Q: What does DD-RSH-CAM give for F on O's site in alpha-V2O5 in Pmmn (site 4e at 0.25 0.1 0.49) (remark: further charges may be stable)?
A: The transition level above valence band (+1/0) is 2.20 eV and the transition level below conduction band (+1/0) is 2.67 eV.

Q: What does DFT-HSE06 give for a Cu-on-Ga antisite defect in tetragonal CuHg₂GaS₄ in I4̄?
A: The transition level above valence band (-1/-2) is 0.82 eV and the transition level below conduction band (-1/-2) is 0.16 eV.

Task: estimate the DFT-HSE06 result for interstitial Li in black P in Cmce.
Answer: transition level above valence band (+1/0) 0.51 eV and transition level below conduction band (+1/0) 0.02 eV

Q: What does r²SCAN with HSE06 band edges give for interstitial Sb in tetragonal ordered GaSb₀.₅P₀.₅ in I4̄2d (remark: further charges may be stable)?
A: The transition level above valence band (+1/-1) is 0.66 eV and the transition level below conduction band (+1/-1) is 0.94 eV.